Crystal, Space group, System, Functional, Remark, E_surf [J m-2], experimental value
FeCo2Si, Fm-3m, "(110) surface, 5.9 Å film", CHGNet 0.3.0 (machine-learned potential), -, 1.1, -
PdAu4 (001), C2/m, 12.0 Å thick film, PBEsol, -, 1.3, -
L11 NiCu, R-3m, "(11-20) surface, 3.7 Å film", EAM (force field), -, 1.9, -
alpha-cristobalite SiO2 (001), -, 8.8 Å thick film, PET-OMat-S (machine-learned potential), -, 1.9, SiO2 (phase not stated): mean surface energy = 0.287 J/m² (surface free energy in vacuo)
AlBAsSb, R3m, "(11-20) surface, 7.8 Å film", r2SCAN, doubtful: it includes the strain energy of another functional's geometry, 0.2, -
CuAl3 (11-20), R-3m, 8.5 Å thick film, EAM (force field), -, 1.2, -
MgAl, R-3m, "(11-20) surface, 9.2 Å film", PBE+rVV10L, doubtful: it includes the strain energy of another functional's geometry, 0.8, -
alpha-Fe (111), -, 6.4 Å thick film, EAM (force field), -, 2.7, Fe (Im-3m): mean surface energy = 2.1 J/m² (generally measured just below the melting point)
TaW, C2/m, "(100) surface, 11.2 Å film", r2SCAN, doubtful: it includes the strain energy of another functional's geometry, 3.7, -
chalcopyrite CdGeP2, I-42d, "(110) surface, 10.1 Å film", revPBE, doubtful: it includes the strain energy of another functional's geometry, 0.5, -
CSi7 (11-20), R3m, 3.7 Å thick film, PET-OMat-S (machine-learned potential), -, 0.8, -
Au3In, Pmmn, "(100) surface, 9.4 Å film", PBEsol, -, 0.9, -
InGaAlN3, P3m1, "(11-20) surface, 4.9 Å film", PBEsol, -, 1.8, -
Sc2InN3 (110), I4/mmm, 4.5 Å thick film, PET-MAD-S 1.6+D3(BJ) (machine-learned potential), -, 1.4, -
CdHgSeTe (11-20), R3m, 4.5 Å thick film, rev-vdW-DF2, doubtful: it includes the strain energy of another functional's geometry, 0.2, -
Ni2GaSb (100), Pmn2_1, 3.6 Å thick film, SevenNet-0 (machine-learned potential), -, 0.8, -